At the GFN1-xTB (tight binding) level, Al3PAs2 [P3m1] (on the lattice of Ga3PAs2) shows a bulk modulus of 42 GPa.